Computed values

gas-phase ligand exchange IrCp(CO)2 + Al(CH3)3 → Ir(CH3)(CO)2 + Al(CH3)2Cp by PW6B95-D3(BJ)//ωB97X-D3(BJ) (remark: not checked against measurements; one step's saddle wasn't found in DFT) => TS enthalpy at 298 K relative to separated reactants (singlet pathway, step 1 of 2) 92.4 kJ/mol
gas-phase reaction Hf(NiPr2)4 → HfH(NiPr2)3 + iPrN=CMe2 by ωB97M(2)//ωB97M-V (remark: not checked against measurements) => one-step enthalpic barrier at 298 K 159.4 kJ/mol
gas-phase ion-pair formation e⁻ + InMe(OAc) → InMe⁺ + OAc⁻ + e⁻ by B2GP-PLYP-D3(BJ)//ωB97X-D3(BJ) (remark: not checked against measurements) => thermochemical onset at 0 K 7.00 eV
SiHCl2 adsorbed on the Rh (111) facet by rev-vdW-DF2 => shortest Cl–Rh bond length between adsorbate and surface 2.52 Å, shortest Si–Rh bond length between adsorbate and surface 2.24 Å, adsorbate Cl–Si bond length 2.18 Å, adsorbate Si–H bond length 1.49 Å